Calculated properties

Task: estimate the scalar-relativistic ωB97M-V result for an isolated neutral Lu–Re atom pair (lowest electronic state found, head-on collision, by centre-of-mass energy) (remark: not checked against measurements; lacks spin-orbit coupling, which matters here).
Answer: distance of closest approach r0 at E = 1 eV 1.958 Å, distance of closest approach r0 at E = 3 eV 1.835 Å, distance of closest approach r0 at E = 10 eV 1.633 Å, distance of closest approach r0 at E = 30 eV 1.424 Å and distance of closest approach r0 at E = 100 eV 1.187 Å